First-principles data

## substrate-free HfO2 film 3 cation layers thick, cut parallel to the (100) plane of the monoclinic P21/c crystal, clean surface
r2SCAN+rVV10 results
remark: not checked against measurements; it may have no barrier to the lower form; only metastable
cation layer 1 effective coordination number (layers numbered from the higher-vacuum-level side): 5.3
cation layer 2 effective coordination number (layers numbered from the higher-vacuum-level side): 6.6
cation layer 3 effective coordination number (layers numbered from the higher-vacuum-level side): 4.6

## slab model of the antipolar orthorhombic Pbca ZrO2 (210) surface (free-standing, 7 cation layers), pristine surface, indexed using lattice parameters 10.1, 5.3 and 5.1 Å
r2SCAN+rVV10 results
remark: not checked against measurements
cation layer 1 effective coordination number (layers numbered from the higher-vacuum-level side): 4.6
cation layer 2 effective coordination number (layers numbered from the higher-vacuum-level side): 6.6
cation layer 3 effective coordination number (layers numbered from the higher-vacuum-level side): 6.8
cation layer 4 effective coordination number (layers numbered from the higher-vacuum-level side): 6.8
cation layer 5 effective coordination number (layers numbered from the higher-vacuum-level side): 6.9
cation layer 6 effective coordination number (layers numbered from the higher-vacuum-level side): 6.7

## nonpolar o-phase (Pbcn) Hf0.5Zr0.5O2 (101) film with 7 layers of metal ions and vacuum on both sides, hkl relative to a 4.9 Å × 5.7 Å × 5.2 Å cell, alternating Hf and Zr cation planes, unpassivated
r2SCAN+rVV10 results
remark: not checked against measurements
cation layer 1 effective coordination number (layers numbered from the surface, mean of top and bottom): 5.0
cation layer 2 effective coordination number (layers numbered from the surface, mean of top and bottom): 5.4
cation layer 3 effective coordination number (layers numbered from the surface, mean of top and bottom): 5.8
cation layer 4 effective coordination number (layers numbered from the surface, mean of top and bottom): 5.9